{"compound": "orthorhombic CaLiSb", "space_group": "#62", "system": "(001) face, 16.4 Å thick film", "method": "DFT (PBEsol)", "average nearest-neighbor distance [angstrom]": 2.873, "slab thickness between the outermost nuclei [angstrom]": 15.11, "min. internuclear distance [angstrom]": 2.713}
{"compound": "monoclinic TiSi2C3", "space_group": "#8", "system": "Ga substituting for Si (Ga_Si) (site 1 of 4), on 1 of 16 sublattice sites", "method": "r2SCAN meta-GGA", "a [angstrom]": 16.67, "b-axis lattice constant [angstrom]": 3.185, "unit cell dimension c [angstrom]": 5.102, "⟨dNN⟩ (dopant site, 4-fold coordination) [angstrom]": 2.046, "per-atom volume change ΔV/V0 [%]": 0.725}
{"compound": "tetragonal FeHfScMg", "space_group": "#99", "system": "(110) face, 6.5 Å thick film", "method": "r2SCAN meta-GGA", "E_vac − EF [eV]": 3.8}
{"compound": "YPt2Zn", "space_group": "P4/mmm", "method": "MS1", "DOS within ~0.4 eV of EF [states/eV per atom]": 0.233}
{"compound": "monoclinic Cd2SSe", "space_group": "#8", "system": "neutral S vacancy (V_S) (site 2 of 2), 32-site supercell", "method": "DFT-LDA", "calculated maximum gap around the Fermi energy [eV]": 1.053, "calculated occupied-unoccupied gap [eV]": 1.053}
{"compound": "orthorhombic PbSnS2", "space_group": "#47", "system": "Sb substituting for S (Sb_S) (next to 2 Pb and 4 Sn), on 1 of 12 sublattice sites", "method": "r2SCAN+rVV10", "remark": "doubtful: it includes the strain energy of another functional's geometry", "substitution energy [eV]": 1.7}
{"compound": "CsTaAsPO8", "space_group": "Cm", "method": "r2SCAN meta-GGA", "remark": "doubtful: two programs disagree under PBEsol", "effective mass of electrons [m_e]": 1.74}
{"compound": "tetragonal Ga2CuRh4Y", "space_group": "#123", "system": "neutral Y vacancy (V_Y), 32-site supercell", "method": "HSE06 hybrid DFT", "DOS within ~0.4 eV of EF [states/eV per atom]": 0.421}